DFT results

HfS3 (P21/m) by DFT (PBEsol) -> computed largest Eg near the Fermi energy 1.016 eV, computed energy gap between occupied and unoccupied states 1.016 eV [lab value: optical gap = 2.8 eV (ZrSe3 type, optical absorption)]
Mg2Pb2Se3Te (P1), neutral Mg vacancy (VMg) (next to 4 Se and 2 Te), cell size N_atoms = 32 by DFT (r2SCAN) -> computed largest Eg near the Fermi energy 1.507 eV, computed energy gap between occupied and unoccupied states 0.000 eV
S2Sn (I-42d), Al dopant on a Sn site (AlSn), substitution level 1/10 by SCAN+rVV10 -> computed largest Eg near the Fermi energy 2.207 eV, computed energy gap between occupied and unoccupied states 0.000 eV [lab value: undoped S2Sn (berndtite, P-3m1): band gap = 2.1 eV]
H2MnOCl2 (Pnma), N substituting for O, 1 in 8 by hybrid DFT (HSE06) -> computed largest Eg near the Fermi energy 2.522 eV, computed energy gap between occupied and unoccupied states 2.522 eV, net spin magnetic moment per cell 39 μB, maximum local spin moment 4.404 μB